First-principles data

a free-standing (10-10) film of 4 cation layers cut from hexagonal (P-3m1) La2O3, indexed on a 3.9 × 3.9 × 6.1 Å cell, bare / r2SCAN+rVV10 (remark: not checked against measurements; it may have no barrier to the lower form; only metastable) / average bond length of 2-fold coordinated O at the surface with the higher vacuum level 2.22 Å / mean Bader charge q$_{B}$ of oxygen with 2 cation neighbours at the face where the vacuum level is higher -1.35 e / average bond length of 4-fold coordinated O at the surface with the higher vacuum level 2.47 Å / mean Bader charge q$_{B}$ of oxygen with 4 cation neighbours at the face where the vacuum level is higher -1.39 e
a free-standing (011) film of 4 cation layers cut from polar orthorhombic (Pmn21) HfO2, indexed on a 3.4 × 5.1 × 3.8 Å cell, bare, faces named by its polarization as cut / r2SCAN+rVV10 (remark: not checked against measurements; the film left that phase as it relaxed, and what it became depends on the search) / average bond length of 2-fold coordinated O at the negative polar surface 1.98 Å / mean atoms-in-molecules (AIM) charge per O atom bonded to 2 cations at the negative (P−) polar face -1.22 e / average bond length of 3-fold coordinated O at the negative polar surface 2.13 Å / mean atoms-in-molecules (AIM) charge per O atom bonded to 3 cations at the negative (P−) polar face -1.33 e / average bond length of 4-fold coordinated O at the negative polar surface 2.19 Å / mean atoms-in-molecules (AIM) charge per O atom bonded to 4 cations at the negative (P−) polar face -1.36 e
free-standing Hf$_{0.5}$Zr$_{0.5}$O$_{2}$ slab (parent phase: polar orthorhombic Pca21, orientation: (111), cation layers: 8), adsorbed OH⁻/H⁺ pairs at 1 per 45 Å² (anion on the positive face, cation on the negative), alternately stacked Hf and Zr planes, polar direction parallel to c / r2SCAN+rVV10 (remark: not checked against measurements) / mean d(M–O_2c) at the P⁺ surface 2.02 Å / average net atomic charge (Bader) of oxygen with 2 cation neighbors at the polarization's positive face -1.28 e / mean d(M–O_3c) at the P⁺ surface 2.18 Å / average net atomic charge (Bader) of oxygen with 3 cation neighbors at the polarization's positive face -1.33 e / mean d(M–O_4c) at the P⁺ surface 2.19 Å / average net atomic charge (Bader) of oxygen with 4 cation neighbors at the polarization's positive face -1.35 e
free-standing ZrO$_{2}$ slab (parent phase: polar orthorhombic Pca21, orientation: (011), cation layers: 8), slab at -3% equibiaxial strain, polar axis along [001], coverage of 1 OH⁻ (positive face) and 1 H⁺ (negative face) per 36 Å² / r2SCAN+rVV10 (remark: not checked against measurements; it may have no barrier to the lower form; only metastable) / mean d(M–O_2c) at the P⁺ surface 1.98 Å / average net atomic charge (Bader) of oxygen with 2 cation neighbors at the polarization's positive face -1.26 e / mean d(M–O_3c) at the P⁺ surface 2.09 Å / average net atomic charge (Bader) of oxygen with 3 cation neighbors at the polarization's positive face -1.30 e / mean metal–OH distance for OH bonded to 1 metal atom at the positive polar face 1.96 Å / mean atoms-in-molecules (AIM) charge of OH linked to 1 cation on the positively poled face -0.65 e
substrate-free GeO$_{2}$ film (tetragonal rutile, P42/mnm) with (110) orientation and 4 layers of cations, equilibrium in-plane lattice, per-area values based on the as-cut area, adsorbate-free / r2SCAN+rVV10 (remark: not checked against measurements) / average surface M–O_2c bond length 1.78 Å / mean Bader charge q$_{B}$ of μ_2-O at the surface -1.21 e / average surface M–O_3c bond length 1.91 Å / mean Bader charge q$_{B}$ of μ_3-O at the surface -1.27 e
substrate-free SnO$_{2}$ film (tetragonal rutile, P42/mnm) with (110) orientation and 5 layers of cations, nothing adsorbed on either face / r2SCAN+rVV10 (remark: not checked against measurements) / average surface M–O_2c bond length 1.98 Å / mean Bader charge q$_{B}$ of μ_2-O at the surface -1.21 e / average surface M–O_3c bond length 2.07 Å / mean Bader charge q$_{B}$ of μ_3-O at the surface -1.26 e